DFT results

compound  system  method  remark  thermodynamic threshold (T = 0 K) [eV]
gas-phase dissociative electron attachment e⁻ + Zr(OiPr)3 → Zr(OiPr)2⁻ + OiPr  -  ωB97M-V//ωB97X-D3(BJ)  not checked against measurements  4.54
the gas-phase dissociative electron attachment e⁻ + MoOFCl → MoFCl + O⁻  -  B2GP-PLYP-D3(BJ)//ωB97X-D3(BJ)  not checked against measurements  5.56
BF₃⁺ + NH₃ + 2e⁻ channel in electron ionization of gas-phase BF₃(NH₃)  -  r²SCAN-D4//ωB97X-D3(BJ)  not checked against measurements  15.67
the gas-phase ion-pair formation e⁻ + C2F5Cl → CF3CFCl⁺ + F⁻ + e⁻  parent molecule: chloropentafluoroethane  CCSD(T)//ωB97X-D3(BJ)  not checked against measurements  10.59
gas-phase ion-pair formation e⁻ + GaMe(OH) → GaMe⁺ + OH⁻ + e⁻  -  PBE0-D3(BJ)//ωB97X-D3(BJ)  not checked against measurements  9.03
gas-phase ion-pair formation e⁻ + Ir(EtCp)(cod) → Ir(EtCp)⁻ + cod⁺ + e⁻  cod: 1,5-cyclooctadiene  B2GP-PLYP-D3(BJ)//ωB97X-D3(BJ)  not checked against measurements  13.11
MnBr⁺ + CO + 2e⁻ channel in electron ionization of gas-phase MnBr(CO)  -  r²SCAN-D4//ωB97X-D3(BJ)  not checked against measurements  8.77
gas-phase dissociative ionization e⁻ + AlMe3(thf) → AlMe2(thf) + CH3⁺ + 2 e⁻  thf: tetrahydrofuran  r²SCAN-D4//ωB97X-D3(BJ)  not checked against measurements  13.53
gas-phase ion-pair dissociation e⁻ + C₂H₅Br → C₂H₅⁺ + Br⁻ + e⁻  parent molecule: bromoethane  PBE0-D3(BJ)//ωB97X-D3(BJ)  not checked against measurements  7.83
gas-phase dissociative electron attachment e⁻ + AlCl(OMe) → AlCl⁻ + OCH3  -  r²SCAN-D4//ωB97X-D3(BJ)  not checked against measurements  2.60
gas-phase dissociative electron attachment e⁻ + AlMe(Me-amd) → AlMe + Me-amd⁻  Me-amd: N,N'-dimethylacetamidinato  ωB97M-V//ωB97X-D3(BJ)  not checked against measurements  1.51
gas-phase dissociative electron attachment e⁻ + WO2(OMe)2 → WO(OMe)2 + O⁻  -  PBE0-D3(BJ)//ωB97X-D3(BJ)  not checked against measurements  5.56
gas-phase dissociative electron attachment e⁻ + TiPhCl3 → TiCl3⁻ + Ph  -  r²SCAN-D4//ωB97X-D3(BJ)  not checked against measurements  0.87
gas-phase ion-pair formation e⁻ + PCl2(NEt2) → PCl2⁻ + NEt2⁺ (rearranged) + e⁻  -  ωB97M-V//ωB97X-D3(BJ)  not checked against measurements  6.59
IrCl₃⁺ + Br + 2e⁻ channel in electron ionization of gaseous IrCl₃Br  -  CCSD(T)//ωB97X-D3(BJ)  not checked against measurements; includes a large, rough spin-orbit shift; a ground state's spin is unsure  11.10
gas-phase reaction e + Si(CF₃)Cl → Si(CF₃) + Cl⁺ + 2e  -  CCSD(T)//ωB97X-D3(BJ)  not checked against measurements  17.35